Calculated properties

Crystal	Symmetry	Case	Functional	Remark	Result
tetragonal Zn2GeTe4 (101)	I-42m, no. 121	10.6-Å-thick slab	r²SCAN	-	γ_surf 0.27 J/m^2
hexagonal Zn2CuPdBa4	P-6m2, no. 187	-	rev-vdW-DF2	-	near-Fermi-level density of states (DOS, window half-width ≈ 0.4 eV) 0.817 states/eV per atom
hcp Ag	P63/mmc, no. 194	substitutional Nb (Nb_{Ag}), 6.25% Nb doping	GGA-PBEsol	-	near-Fermi-level density of states (DOS, window half-width ≈ 0.4 eV) 0.412 states/eV per atom
hexagonal GaMg2 (0001)	P63/mmc, no. 194	21.6-Å-thick slab	HSE	-	near-Fermi-level density of states (DOS, window half-width ≈ 0.2 eV) 0.320 states/eV per atom
monoclinic HgCu2SiSe2Te2	C2, no. 5	S atom occupying a Te lattice site (S_{Te}), 1 of 8 replaced	M05	-	calculated largest spacing between adjacent energy levels near the Fermi level 1.800 eV; calculated energy gap between occupied and unoccupied states 1.800 eV
tetragonal Ga2Ni5Sb (100)	I4/mmm, no. 139	7.5-Å-thick slab	r²SCAN	-	work function Φ 4.61 eV
hexagonal Ni3W	P63/mmc, no. 194	-	MACE-MPA-0 (machine-learned potential)	-	enthalpy of formation -0.05 eV per atom
tetragonal ordered Ba1.5Ca0.5Mg	P4/mmm, no. 123	neutral vacancy on the Ba sublattice (V_{Ba}) (8-fold site), supercell size: 24 atoms, reference: pure elements	vdW-DF-C09	doubtful: it includes the strain energy of another functional's geometry	formation energy E_f 2.85 eV
trigonal Sn3Ru8FeSc6	P-31m, no. 162	widely separated impurity pair	r²SCAN	doubtful	pair interaction energy (negative = attractive) 0.075 eV
beta-Cu2V2O7	C2/c	-	r²SCAN+rVV10	not the ground state	net magnetic moment μ 0.18 μB/atom
monoclinic MoTi4Zr2N7 (001)	C2/m, no. 12	13.5-Å-thick slab	GGA-PBEsol	-	work function Φ 2.36 eV
KGaH2	Cmcm	(001) surface, 13.5 Å film	DFT-LDA	-	E_vac − E_CBM 2.34 eV
monoclinic ordered WS1.5Te0.5	C2/m, no. 12	2D sheet, layer number N = 1	GW (G0W0@r²SCAN)	-	calculated bandgap energy 2.52 eV
trigonal GaIn5Te4Se2	P3m1, no. 156	-	r²SCAN+SOC	-	near-Fermi-level density of states (DOS, window half-width ≈ 0.4 eV) 0.409 states/eV per atom
ZnPS3	-	Cd atom occupying a Zn lattice site (Cd_{Zn}) in a sheet, 1 of 6 replaced	GGA-PBEsol	-	a-axis length 5.928 angstrom; length of lattice vector b 6.032 angstrom; geometric thickness (center to center of the outermost atoms) 4.215 angstrom; average distance from the dopant site to its 4 nearest neighbors 2.661 angstrom; relative variation of the area per atom -0.013 %
SrRuGe3	P63/mmc	-	HSE	doubtful: it includes the strain energy of another functional's geometry	enthalpy of formation -0.46 eV per atom
trigonal CoPtGe (11-20)	P3m1, no. 156	8.1-Å-thick slab	HSE	doubtful: it includes the strain energy of another functional's geometry	γ_surf 0.69 J/m^2
rhombohedral AgCo7Ta4	R-3m, no. 166	-	r²SCAN	-	a-axis length 4.765 angstrom; c lattice constant 24.62 angstrom
PtHfSe2Te2	-	neutral vacancy on the Hf sublattice (V_{Hf}) in a sheet, supercell size: 36 atoms, reference: pure elements	GGA-PBEsol	-	formation energy E_f 4.59 eV
tetragonal RuNiLaGe2 (100)	I-4m2, no. 119	8.1-Å-thick slab	HISS	-	calculated bandgap energy 0.00 eV
pyrochlore-type In2Si2O7	-	Ir atom occupying an In lattice site (Ir_{In}), 1 of 8 replaced	HSE	-	calculated largest spacing between adjacent energy levels near the Fermi level 2.916 eV; calculated energy gap between occupied and unoccupied states 2.916 eV
tetragonal SnCaS2 (001)	P4/nmm, no. 129	11.4-Å-thick slab	HSE	-	E_vac − E_CBM 3.05 eV
orthorhombic Ti2NbHfO8	Pmm2, no. 25	F atom occupying an O lattice site (F_{O}) (site 8 of 8), 1 of 16 replaced	r²SCAN+D3(BJ)	-	near-Fermi-level density of states (DOS, window half-width ≈ 0.4 eV) 0.292 states/eV per atom
NiS6F2	C2/m	sheet, 1 layer	HSE	not the ground state; doubtful: the k-points may have missed a band edge, or a crossing of bands	calculated bandgap energy 2.47 eV
rhombohedral Zn7SeTe6	R3m, no. 160	-	HSE	-	calculated largest spacing between adjacent energy levels near the Fermi level 1.751 eV; calculated energy gap between occupied and unoccupied states 1.751 eV
monoclinic ordered CuTe0.5Se1.5	Cc, no. 9	-	GGA-PBEsol	-	modulus of rigidity (Hill average) 18.86 GPa; aggregate Young's modulus Y (VRH) 49.38 GPa; ν_VRH 0.309; longitudinal wave speed cL in a polycrystal 3.334 km/s; aggregate shear-wave velocity VS 1.753 km/s
tetragonal Al4CoSc2Ge2	I4/mmm, no. 139	In atom occupying a Ge lattice site (In_{Ge}), 1 of 8 replaced	r²SCAN	-	a-axis length 4.031 angstrom; c lattice constant 18.88 angstrom; average distance from the dopant site to its 9 nearest neighbors 2.878 angstrom; volume change per atom 1.469 %
monoclinic CoRh2Se6	C2/m, no. 12	-	MACE-MPA-0 (machine-learned potential)	-	bulk modulus K 98 GPa
tetragonal LiNa2PSe4 (100)	I-4, no. 82	14.2-Å-thick slab	HSE	-	γ_surf 0.19 J/m^2
orthorhombic Sc4Te3SeCl4	Fmm2, no. 42	-	CAM-B3LYP	doubtful: it includes the strain energy of another functional's geometry	enthalpy of mixing ΔH_mix from the Pmmn end members ScSeCl and ScTeCl 10.99 meV per atom
monoclinic AgBS2 (001)	P21, no. 4	14.2-Å-thick slab	mTASK	-	ionisation energy 5.38 eV
IrO2	-	(100)-oriented slab, with a thickness of about 9 Å	r²SCAN	-	work function Φ 6.47 eV